First-principles data

Compound  Space group  Theory  Energy of formation [eV/atom]
Cu2Pd3Pt7  #10  DFT (r2SCAN)  -0.01